Computed values

cryolite-type F6Na3V, Zr-for-vanadium substitution, 1 in every 4 substituted by r2SCAN+D3(BJ) -> total magnetization of the cell 7 μ_B, maximum site-projected spin moment 1.927 μ_B
Ba2O5Sc2 (Cm), F-for-O substitution (4-fold site), 1 in every 20 substituted by HISS -> total magnetization of the cell 1 μ_B, maximum site-projected spin moment 0.055 μ_B
MnO4Ti (P2/c), neutral vacancy on the Mn sublattice, 24-atom supercell by PBEsol+U (remark: not the ground state) -> total magnetization of the cell 5 μ_B, maximum site-projected spin moment 2.930 μ_B
Ni2O7P2 (C2/m), neutral vacancy on the O sublattice (site 1 of 3), 33-atom supercell by DFT-PBEsol (remark: not the ground state) -> total magnetization of the cell 12 μ_B, maximum site-projected spin moment 1.629 μ_B
Li2MnSe4Sn (I-4), neutral Se self-interstitial, 32-atom supercell by DFT (r2SCAN) -> total magnetization of the cell 0.000 μ_B, maximum site-projected spin moment 4.430 μ_B
MoS5Te3W3 (P3m1), Sc-for-W substitution (site 1 of 3), 1 in every 9 substituted by rVV10 (remark: doubtful) -> total magnetization of the cell 0.138 μ_B, maximum site-projected spin moment 0.017 μ_B
FrTl2F7 (Cmmm), neutral H interstitial, 30-atom cell by DFT-PBEsol -> total magnetization of the cell 1 μ_B, maximum site-projected spin moment 0.733 μ_B
FeRh2Se4 (P-1), Au-for-Fe substitution, 1 in every 4 substituted by r2SCAN+rVV10 (remark: doubtful: the moment doesn't fit the electron count, so bands are partly filled on this k-mesh) -> total magnetization of the cell 3.498 μ_B, maximum site-projected spin moment 3.314 μ_B
Ga8SSe5Te2 (P1), Bi-for-Te substitution (site 2 of 2), 1 in every 4 substituted by r2SCAN+D3(BJ) (remark: doubtful: the moment doesn't fit the electron count, so bands are partly filled on this k-mesh) -> total magnetization of the cell 0.556 μ_B, maximum site-projected spin moment 0.142 μ_B
C6Mn2N6Ru (P-31m), neutral antisite N on the C sublattice, 30-atom supercell by DFT-PBEsol -> total magnetization of the cell 1 μ_B, maximum site-projected spin moment 4.162 μ_B
cristobalite-type GeO2 (P41212), Sb-for-Ge substitution, 1 in every 8 substituted by DFT (r2SCAN) -> total magnetization of the cell 1 μ_B, maximum site-projected spin moment 0.224 μ_B
KUO3 (Pm-3m), Ti substituting for U, 1 in 7 by DFT (r2SCAN) -> total magnetization of the cell 5 μ_B, maximum site-projected spin moment 0.733 μ_B
CaSiSr (F-43m), neutral vacancy on the Sr sublattice, 24-atom supercell by hybrid DFT (HSE06) -> total magnetization of the cell 2 μ_B, maximum site-projected spin moment 0.225 μ_B
Ba3LaFe2O9 (P-3m1), neutral La-on-Ba antisite (12-fold site), 30-atom cell by hybrid DFT (HSE06) -> total magnetization of the cell 15 μ_B, maximum site-projected spin moment 3.431 μ_B
Cl5Cs2In (P4/mmm), Te-for-Cl substitution (6-fold site), 1 in every 20 substituted by AM05 -> total magnetization of the cell 1 μ_B, maximum site-projected spin moment 0.419 μ_B
CuIn4MnSe8 (R3m), neutral In vacancy (6-fold site), 28-atom cell by hybrid DFT (HSE06) -> total magnetization of the cell 5 μ_B, maximum site-projected spin moment 3.959 μ_B
Cd3SSe3Zn (P3m1), As-for-Se substitution (site 2 of 3), 1 in every 12 substituted by DFT (LDA) (remark: doubtful: the moment doesn't fit the electron count, so bands are partly filled on this k-mesh) -> total magnetization of the cell 0.553 μ_B, maximum site-projected spin moment 0.260 μ_B
AlGaSe3, neutral vacancy on the Al sublattice in a sheet, 60-atom supercell by DFT-PBEsol (remark: doubtful: the cell isn't fully relaxed) -> total magnetization of the cell 1.5 μ_B, maximum site-projected spin moment 0.305 μ_B
Al2AsIn2P3 (Cmm2), neutral vacancy on the As sublattice, 32-atom supercell by DFT (LDA) (remark: doubtful) -> total magnetization of the cell 0.450 μ_B, maximum site-projected spin moment 0.112 μ_B
SrCaSSe (R3m), neutral Sr vacancy, 28-atom cell by r2SCAN+D4 (remark: doubtful: the moment doesn't fit the electron count, so bands are partly filled on this k-mesh) -> total magnetization of the cell 1.792 μ_B, maximum site-projected spin moment 0.312 μ_B
Ti7V3Si6 (P-62m), Mo substituting for V, 1 in 6 by DFT (r2SCAN) (remark: doubtful) -> total magnetization of the cell 3.687 μ_B
F8Sn2Zr (C2/m), Au-for-Sn substitution, 1 in every 6 substituted by BEEF-vdW -> total magnetization of the cell 1 μ_B, maximum site-projected spin moment 0.406 μ_B
InN (F-43m), Rh substituting for In, 1 in 16 by DFT (r2SCAN) (remark: doubtful) -> total magnetization of the cell 1.038 μ_B, maximum site-projected spin moment 0.608 μ_B
LiSrCrF6 (P312), neutral F interstitial, 27-atom cell by DFT-PBEsol -> total magnetization of the cell 8 μ_B, maximum site-projected spin moment 2.776 μ_B